Computed values

monoclinic NbVO₅ (Cm), neutral Nb antisite on the vanadium site, supercell size: 28 atoms
functional: r²SCAN
calculated maximum bandgap in the neighbourhood of the Fermi energy: 2.102 eV
calculated occupied-unoccupied gap: 2.102 eV